Simulation summary

a mean-field microkinetic model on optB88-vdW//rev-vdW-DF2 (worse than guessing on published processes) run on thermal ALD of Mo on Mo(110) from MoBr4, then HCOOH, doses: 10 Pa for 2 s then 100 Pa for 10 s, with 5 s purges (remark: this model missed its lab check; no growth of Mo; that may be false, as this functional puts deposition too far uphill) finished: net GPC (Mo, 400 °C) = 0.021 atoms/nm²
rev-vdW-DF2 run on solid Au(CNtBu)(CF3) (CF3 has SMILES F[C-](F)F), molecular solid, space group P21/c, 8 f.u. per primitive cell, ordered approximation to the disordered crystal (remark: the crystal's structure is less sure, from a coarse mesh) finished: Au-C bond length (avg.) = 2.014 Å, closest intermolecular F···H contact = 2.50 Å, closest intermolecular F···C contact = 3.20 Å, closest intermolecular C···H contact = 3.02 Å, minimum intermolecular Au–Au distance = 3.14 Å
HSE run on N dangling bond (backed by three Ga) with added H near the interface of SiO2 on GaN(1-100), 1.0 Å deep in GaN, measured from interface 1 (remark: one site in one model) finished: net spin magnetic moment in charge state 0 = 0.00 μ_B
HSE06 on r²SCAN+rVV10 geometries run on t-HfO2:Al (P42/nmc) with 6.25% Al on the cation sublattice and 1.56% charge-compensating V_O on the O sublattice, film constrained in plane to the (001) net of the polar phase, biaxially strained by -3%, own lowest-energy orientation, alloy modeled by one Hf30Al2O63 SQS (remark: the same calculation in r2SCAN+rVV10 missed its lab check; the tetragonal cell is distorted, and is tetragonal only on average) finished: film energy relative to the polar orthorhombic phase (Pca2_1) film = -14.7 meV per formula unit
r²SCAN+rVV10//PBE0-D3(BJ) run on gas-phase reaction Al(EtCp)(CH3)2 → Al(EtCp)(CH3) + CH3 (remark: not checked against measurements) finished: Δ_rH(298 K) = 296.4 kJ mol⁻¹
CCSD(T)-corrected RPA+rSE//r²SCAN+rVV10 run on EtSH adsorbed on α-quartz SiO2(0001) with 9.7 geminal silanols per nm², coverage 0.70 per nm², intact (remark: this method missed its lab check) finished: adsorption energy (negative if bound) = -0.34 eV
r²SCAN+rVV10 run on hydrogenated amorphous silicon, with 10% H (modelled as H12Si108), reaction Si-Si + NH3 → Si-NH2 + H-Si of one molecule with one Si-Si bond, at one 2.33 Å bond picked as typical, with the attacked Si bonded to 4 Si, and the leaving Si to 4 Si at angles of 98°, 99° and 102° to the bond (remark: a learned potential made the glass) finished: calculated Γ-point band gap of the cell before the molecule is introduced = 1.17 eV, calculated reactant-state energy gap of the cell at the Gamma point (molecule alongside) = 1.16 eV, calculated E_g (Γ point, TS) = 0.83 eV, calculated supercell band gap at Γ in the product state = 1.04 eV
r²SCAN run on Cu atom adsorbed on the Al/Cu-terminated C2/m-CuAl(100) surface, ideally cleaved surface, lowest-energy termination, cell angle β = 125° (remark: not checked against measurements; a lower form of the defect may exist; this ideal face wouldn't be stable in equilibrium) finished: jump attempt frequency along [0-10] in Vineyard's harmonic transition state theory = 1.9 THz, abs(ν‡), imaginary mode at the transition state, along [0-10] = 0.4 THz
LAK on r²SCAN geometries run on low-density amorphous InGaZnO4 (5.24 g/cm³), O atom (bonded to 2 In and 2 Zn; 3.01 Å from the defect) at an O vacancy holding two H (charge 0; as two H on metals; the missing O was bonded to 1 In, 1 Ga and 1 Zn; nearest metals Ga at 1.7 Å, Zn at 1.8 Å, In at 2.7 Å, Zn at 2.8 Å and In at 3.5 Å) (remark: such values missed their lab check; a learned potential made the glass) finished: ¹⁷O QCC (C_Q) = 3.01 MHz
r²SCAN+rVV10 run on Ge-doped monoclinic ZrO2 (P21/c) with 6.25% of cation sites doped and uncompensated O vacancies on 1.56% of O sites, fully relaxed, single Zr30Ge2O63 SQS (remark: not checked against measurements) finished: energy difference from the polar Pca2_1 phase, E − E(Pca2_1) = -29.5 meV per formula unit
rev-vdW-DF2 run on surface-bound PtCl2 on PtSi (011) in the b < a < c axis setting, Si-terminated finished: change in zero-point vibrational energy (ZPVE) upon adsorption = 0.01 eV, net charge of the adsorbed species by Bader analysis = -1.49 e, adsorption-induced work function change at a coverage of one adsorbate per 1.58 nm² = 0.56 eV, highest unscaled harmonic adsorbate frequency ω_max = 349 1/cm
dielectric-dependent r²SCAN hybrid on r²SCAN geometries run on C [Fd-3m, No. 227], Shockley partial with its Burgers vector at 30° to the dislocation line, Burgers vector 1/6⟨112⟩, line along ⟨110⟩, glide plane (111), core structure: shuffle set, without the glide set's core column, dipole array with cores 12 Å apart (remark: the same calculation in r2SCAN missed its lab check) finished: relative core energy ΔE_core (vs the r2SCAN ground-state core) = 1.268 eV/Å
ωB97M-V//ωB97X-D3(BJ) run on the gas-phase dissociation ZrF4(C2H4)⁻ → ZrF4⁻ + C2H4 (remark: not checked against measurements) finished: D(0 K) = 0.92 eV
HSE run on Cr on N's site in free-standing monolayer h-BN (remark: such sites, shapes and spins missed their lab check) finished: separation between the Cr atom and its closest neighbour, B, for q = 0 = 2.17 Å, Bader charge on Cr (q = 0) = 0.43 e, total spin moment, charge state -1 = 2 μ_B, separation between the Cr atom and its closest neighbour, B, for q = -1 = 2.03 Å, Bader charge on Cr (q = -1) = 0.27 e
rev-vdW-DF2 run on adsorbed Hf(HI)(NH)I2 on Hf/N-terminated HfN(100) (remark: the program warned about an electronic state) finished: shortest Hf–N bond length between adsorbate and surface = 2.15 Å, shortest bond from adsorbate Hf to surface Hf = 3.08 Å, shortest I–Hf bond length between adsorbate and surface = 2.97 Å, shortest N–Hf bond length between adsorbate and surface = 2.10 Å, longest Hf–I bond in the adsorbed species = 3.02 Å, iodine–hydrogen bond length in the adsorbate = 1.86 Å
rev-vdW-DF2//r²SCAN+rVV10 run on amorphous HfO2 with 6.7 OH per nm², reaction O-H* + HfCp(NMe2)3 → O-Hf(C5H5)(NMe2)2* + HNMe2 (HfCp(NMe2)3 = (cyclopentadienyl)tris(dimethylamido)hafnium) at a full inhibitor layer of 3-hexyne (bound by hexyne + H* → C6H11*; 2.5 per nm²), 1.19 nm² cell (remark: not checked against measurements; a surface atom is drawn up, over an unknown barrier; one patch of a glass that a learned potential made) finished: reaction energy from the separated reactants to the adsorbed products = 0.73 eV, reaction energy from the separated reactants to the separated products = 0.25 eV